First-principles data

A sheet of NiRe2O8 (P-3m1) (1 layer) was studied in rMS-RPBEl, where its CBM depth below vacuum equals 5.19 eV.